First-principles data

When a near-interface Ga dangling bond with three N back-bonds at Al₂SiO₅/GaN(0001) (0.9 Å into the GaN from interface 1, the Ga face, (0001), of GaN against Al2SiO5, total charge 0, reaction: among the atoms of Ga• + H2, a step that breaks H-H and forms Ga-H) is calculated with LC-ωPBE (remark: one path at one site in one model; the end was held apart, and is no minimum; not checked against measurements), the final-state energy relative to the isolated neutral dangling bond and gas-phase H₂ is 1.44 eV.